Simulation summary

Within DFT-r2SCAN, tetragonal VLaO4 (space group I41/amd, no. 141) (under an applied pressure of 1.5 GPa) is found to have a volumetric strain of -1.278 %.
Nb3TiB4 (space group Cm, no. 8) was studied in DFT-r2SCAN, where its mean atomic volume equals 11.2 Å³ per atom.
Within DFT (LDA), Mg6Al2N (space group Fm-3m) is found to have a mean density of states in a window of roughly ±0.2 eV centred on EF of 0.432 states/eV per atom.
Ag2CrInO4 (space group C2/m) was studied in GW (G0W0 from r²SCAN) (remark: not the ground state), where its computed bandgap equals 1.72 eV.